Simulation summary

At the HSE06 hybrid DFT level, K1 Sc1 Te2 (P3m1) shows a calculated smallest direct band-gap energy E$_g$,dir of 2.18 eV.